DFT results

According to DFT-r2SCAN, Ti6GeN (R-3m, #166) has an enthalpy of formation of -0.71 eV per atom.
According to r2SCAN+rVV10, Cs5P2I2 (Cmce) has an enthalpy of formation of -1.07 eV per atom.
According to DFT-r2SCAN, Y3Au3Sb4 (I-43d, #220) has an enthalpy of formation of -0.93 eV per atom.
According to DFT-r2SCAN, Mg2CdZnO4 (Pmn21) has an enthalpy of formation of -2.15 eV per atom.
At the DFT-r2SCAN level, La3HgO2 (Immm) shows an enthalpy of formation of -2.22 eV per atom.
At the DFT-r2SCAN level, Sc24CuZn12N12 (Amm2, #38) (no spin) shows an enthalpy of formation of -1.20 eV per atom.
According to r2SCAN+rVV10, Ba4SnS5 (I4, #79) has an enthalpy of formation of -2.04 eV per atom.
At the DFT-r2SCAN level, Ti2Nb2C3N (R-3m, #166) shows an enthalpy of formation of -1.06 eV per atom.
At the DFT-r2SCAN level, Cs6InAs3 (P21/m, #11) shows an enthalpy of formation of -0.57 eV per atom.
According to r2SCAN+rVV10, LiCu3TiSe4 (P-43m) has an enthalpy of formation of -0.80 eV per atom.
Measurements on SrMoO4 (I41/a) find a formation enthalpy of -1549.3 kJ/mol (tetragonal, 298 K). At the r2SCAN+rVV10 level, scheelite-type strontium molybdate shows an enthalpy of formation of -2.82 eV per atom.
At the HSEsol level, GaGeSe (R-3m, #166) shows an enthalpy of formation of -0.45 eV per atom.
According to DFT-r2SCAN, CuAu2AsO4 (P1, #1) has an enthalpy of formation of -0.55 eV per atom.
At the DFT-r2SCAN level, YMgCu10 (R3m) shows an enthalpy of formation of -0.08 eV per atom.
At the r2SCANh level, NaCu11(PO4)4 (Cm, #8) (no spin) shows an enthalpy of formation of -1.41 eV per atom.
According to DFT-r2SCAN, CeFe2Al10 (Cmcm, #63) has an enthalpy of formation of -0.30 eV per atom.
At the DFT-r2SCAN level, TmSc(BO3)2 (R-3) shows an enthalpy of formation of -3.34 eV per atom.
At the r2SCAN+rVV10 level, La2RhSi (R3m, #160) shows an enthalpy of formation of -0.75 eV per atom.
According to HSEsol, Cs7YbHg4Ge4Te16 (P1, #1) has an enthalpy of formation of -0.63 eV per atom.
At the r2SCAN+rVV10 level, Rb4Zn3F10 (I4/mmm) shows an enthalpy of formation of -2.88 eV per atom.
Experiment gives GaTe (C2/m) a formation enthalpy of -78 kJ/mol (298 K, calorimetry). According to r2SCAN+rVV10, hexagonal gallium telluride (P63/mmc, #194) has an enthalpy of formation of -0.41 eV per atom.
According to DFT-r2SCAN, BaTb2PdO5 (P4/mbm, #127) has an enthalpy of formation of -2.98 eV per atom.
At the DFT-HSE06 level, CaAl2Si2-type BaCd2As2 (P-3m1, #164) shows an enthalpy of formation of -0.76 eV per atom.
At the r2SCAN+rVV10 level, Sc2InS (R-3m, #166) shows an enthalpy of formation of -1.34 eV per atom.
According to DFT-r2SCAN, Fe11Rh5 (P4/mmm, #123) has an enthalpy of formation of -0.18 eV per atom.
At the DFT-r2SCAN level, Ca2Ni6SiC (R-3m, #166) shows an enthalpy of formation of -0.30 eV per atom.
At the DFT-r2SCAN level, LiCu2Zn2 (Cmcm) shows an enthalpy of formation of -0.13 eV per atom.
At the DFT-r2SCAN level, tetragonal Ruddlesden-Popper Sr3Hf2O7 shows an enthalpy of formation of -3.51 eV per atom.
According to r2SCAN+rVV10, CsSmCdTe3 (Cmcm) has an enthalpy of formation of -1.32 eV per atom.
When RuSi2 (phase not stated) is measured, the formation enthalpy is -16 kcal/mol (298 K). According to r2SCAN+rVV10, RuSi2 (Cmce, #64) has an enthalpy of formation of -0.57 eV per atom.
According to DFT-PBEsol, Sc6Ru7Al16 (Fm-3m) has an enthalpy of formation of -0.65 eV per atom.
According to DFT-r2SCAN, BaCu2GeSe4 (P3121) has an enthalpy of formation of -0.85 eV per atom.